Simulation summary

Calculations on the etch step (*O)2SiF2 + COF2(g) → (*O)SiF3 + *OCOF (COF2 breaking the Si-O back bond; once the site has reacted with 1 HF) on a-SiO2 (4.1 F/nm²) (at the Si that starts bonded to F at 1.56, F at 1.57, O at 1.60 and O at 1.60 Å, whose 1.60 Å bond breaks, 1.45 nm² cell) with RPBE//r²SCAN+rVV10 (remark: not checked against measurements; one patch of a glass that a learned potential made; one site of one small amorphous model; the surface is metastable, as it has a lower form) yield an energy change on adsorption of the intact reactant (negative if bound) of 0.26 eV, a product energy relative to the separated reactants of 0.25 eV and a reaction energy ΔE at the best site identified (product minus isolated reactants) of -0.04 eV.